Calculated properties

r2SCAN gives Ti at the Σ7 (321)[-111] symmetric tilt grain boundary in fcc Cu (substituting for Cu 3.0 Å from the boundary plane, one solute atom per 0.96 nm²) (remark: this method missed its lab check) a segregation energy from a substitutional site in bulk Cu (negative if bound) of -0.24 eV.